optB88-vdW//rev-vdW-DF2 run on CCOH(a) → CCO(a) + H(a) on the Ru(10-11) facet (remark: not checked against measurements) finished: reaction energy with each species adsorbed separately = -0.70 eV
r²SCAN+rVV10//rev-vdW-DF2 run on SiH3Br(a) → SiH2Br(a) + H(a) on the Mo(110) facet (remark: not checked against measurements) finished: reaction energy with each species adsorbed separately = -0.43 eV